{"compound": "clean platinum (111) surface", "system": "reaction MoO2Br2 → MoO2Br* + Br*, supercell area of 1.07 nm²", "method": "optB88-vdW//r2SCAN+rVV10", "remark": "r2SCAN+rVV10 missed its lab check on barriers; its electronic state is in doubt", "transition-state energy (relative to the separated reactants) [eV]": -0.80}
{"compound": "wurtzite Al0.67Sc0.33N doped with O (6.25% of anion sites), charge-compensated by cation vacancies (2.08% of cation sites)", "system": "unstressed, disorder represented by a single Al31Sc16N45O3 quasirandom cell", "method": "HSE06 on r2SCAN+rVV10 geometries", "remark": "this method missed its lab check", "calculated band gap (counting any defect levels) [eV]": 4.38}
{"compound": "copper", "space_group": "Fm-3m", "system": "vacancy-mediated Na diffusion, substitutional on the Cu site, paired with V_Cu", "method": "r2SCAN", "Bader charge of Na (in the lowest state) [e]": 0.75, "magnetic moment of Na (in the lowest state) [μB]": 0.0, "relaxation volume (in the lowest state) [Å³]": 4.2, "shortest Na-Cu distance (in the lowest state) [Å]": 2.52}
{"compound": "reaction H2* → 2 H* on Si-terminated C49-TiSi2(021) (axes a < c < b)", "method": "optB88-vdW//rev-vdW-DF2", "remark": "the same calculation in rev-vdW-DF2 missed its lab check; DFT didn't follow the whole path", "activation barrier from the adsorbed reactant [eV]": 0.20, "energy of the transition state relative to the gas-phase reactant [eV]": 0.13}